With r2SCAN, we obtain for an In atom (neighbours O at 2.11, 2.12, 2.17, 2.21 and 2.31 Å; H at 1.91 Å; nearest metal Ga at 3.27 Å; 1.92 Å from the defect) at interstitial H (charge -1; as H on metal; nearest metals In at 1.9 Å, In at 2.0 Å, Zn at 2.2 Å, Ga at 3.2 Å and Zn at 3.3 Å) in amorphous InGaZnO4 of low density (5.53 g/cm³) (remark: such values missed their lab check, which had only other elements; a learned potential made the glass; usually not the lowest form at this charge) a nuclear quadrupole interaction constant C_Q(¹¹⁵In) of 185 MHz and a quadrupolar asymmetry parameter η_Q of 0.63.